Computed values

Formula, Symmetry, Theory, "⟨d_NN⟩ (Pd site, 8-fold coordination) [Å]"
PdCo2Ti3Si3, "Cm, monoclinic", DFT (r2SCAN), 2.591